Computed values

compound, space group, system, functional, density of states within about 0.4 eV of the Fermi energy [states/eV per atom]
HfZrTiN3, "P3m1, No. 156", +0.8% (0001) biaxial strain, WC, 0.357